First-principles data

At the PBE0-D3(BJ) level, the gas-phase reaction Fe(PF3)5 → Fe(PF3)4 + PF3 shows a Fe-P bond distance to the departing ligand in the reactant complex of 2.086 Å, a total Wiberg-Mayer bond order to the dissociating ligand of 0.69, a relaxed force constant of the cleaved bond, before cleavage of 243 N/m, a q_Bader(LG), reactant (LG = leaving group) of 0.05 e and a bond snapping energy (electronic, unrelaxed fragments) of 259 kJ/mol.